DFT results

## Ru₄WV₅ (P4/mmm)
r2SCAN meta-GGA results
density of states N(E) averaged over approximately EF ± 0.2 eV: 1.146 states/eV per atom

## ZnRhMg, (001) slab, about 14 Å thick (on the ordered crystal's own axes), with Cd for the outermost Mg
mBEEF results
density of states N(E) averaged over approximately EF ± 0.2 eV: 0.419 states/eV per atom

## ScIrAl2 (Cmcm), (001) surface, 14.0 Å film
DFT-LDA results
density of states N(E) averaged over approximately EF ± 0.2 eV: 0.551 states/eV per atom

## Al₃Cu₂NiHfSc₂(010) slab (Amm2), 6.0 Å film
HISS results
density of states N(E) averaged over approximately EF ± 0.2 eV: 0.690 states/eV per atom

## Ge₂Te₂S (Cmc2₁)
BEEF-vdW results
density of states N(E) averaged over approximately EF ± 0.2 eV: 0.405 states/eV per atom

## In2PAs (P4/mmm), (110) surface, 8.3 Å film
r2SCAN meta-GGA results
density of states N(E) averaged over approximately EF ± 0.2 eV: 0.611 states/eV per atom

## Rh4CoNi5 (C2/m), (100) surface, 12.8 Å film
DFT (PBEsol) results
density of states N(E) averaged over approximately EF ± 0.2 eV: 1.661 states/eV per atom
spin polarization near the Fermi level: -21.43 %
highest spin magnetic moment among all atomic sites: 1.797 μ_B

## MoW₂Ta₃ (P3m1)
HSE06 hybrid DFT results
density of states N(E) averaged over approximately EF ± 0.2 eV: 0.738 states/eV per atom

## Ti3TaGa2C2 (P3m1), (11-20) surface, 7.6 Å film
r2SCAN+SOC results
density of states N(E) averaged over approximately EF ± 0.2 eV: 0.570 states/eV per atom

## Sn₂AuPdLa(010) slab (P2₁/m), 4.6 Å film
r2SCAN meta-GGA results
density of states N(E) averaged over approximately EF ± 0.2 eV: 0.751 states/eV per atom

## Sc₅SbSe₄(100) slab (Immm), 11.0 Å film
r2SCAN meta-GGA results
density of states N(E) averaged over approximately EF ± 0.2 eV: 0.602 states/eV per atom

## Al₂GaCuRh₂Hf₃ (Amm2)
BEEF-vdW results
density of states N(E) averaged over approximately EF ± 0.2 eV: 0.279 states/eV per atom

## NiRuSi, (001) slab, about 10 Å thick (on the ordered crystal's own axes)
DFT-LDA results
density of states N(E) averaged over approximately EF ± 0.2 eV: 0.966 states/eV per atom

## Li2IrSi3 (P63/mmc), (10-10) surface, 12.9 Å film
BLYP results
density of states N(E) averaged over approximately EF ± 0.2 eV: 0.253 states/eV per atom

## ordered Cs₀.₅K₀.₅PtO₂(010) slab (Amm2), 7.6 Å film
HSE06 hybrid DFT results
density of states N(E) averaged over approximately EF ± 0.2 eV: 0.403 states/eV per atom

## BiPd₂Ca₂(100) slab (C2/c), 19.4 Å film
DFT (PBEsol) results
density of states N(E) averaged over approximately EF ± 0.2 eV: 0.353 states/eV per atom

## IrMnHf₂(110) slab (P4/mmm), 4.5 Å film
r2SCAN meta-GGA results
density of states N(E) averaged over approximately EF ± 0.2 eV: 0.788 states/eV per atom
spin polarization near the Fermi level: -17.89 %
highest spin magnetic moment among all atomic sites: 3.415 μ_B

## GaMg₃, (111) slab, about 12 Å thick, with Al for the outermost Ga
HISS results
remark: doubtful
density of states N(E) averaged over approximately EF ± 0.2 eV: 0.297 states/eV per atom

## Rh₂CaGe₂(100) slab (I4/mmm), 6.2 Å film
HSE06 hybrid DFT results
density of states N(E) averaged over approximately EF ± 0.2 eV: 0.468 states/eV per atom

## ScAgGa (P63/mmc), (11-20) surface, 6.7 Å film
HSE06 hybrid DFT results
density of states N(E) averaged over approximately EF ± 0.2 eV: 0.616 states/eV per atom

## Al₃Ni₂Pd(101) slab (P4/mmm), 5.5 Å film
optB86b-vdW results
density of states N(E) averaged over approximately EF ± 0.2 eV: 0.540 states/eV per atom

## GaFeMn₂ (Fm-3m)
HSE12 results
density of states N(E) averaged over approximately EF ± 0.2 eV: 0.380 states/eV per atom
spin polarization near the Fermi level: -32.07 %
highest spin magnetic moment among all atomic sites: 3.707 μ_B

## ordered Mg₀.₂Cd₀.₈O, (001) slab, about 9 Å thick, with Hg for the outermost Cd
DFT (PBEsol) results
density of states N(E) averaged over approximately EF ± 0.2 eV: 0.243 states/eV per atom

## NiCu2Sn4 (C2/m), (010) surface, 4.1 Å film
HSE12 results
density of states N(E) averaged over approximately EF ± 0.2 eV: 0.329 states/eV per atom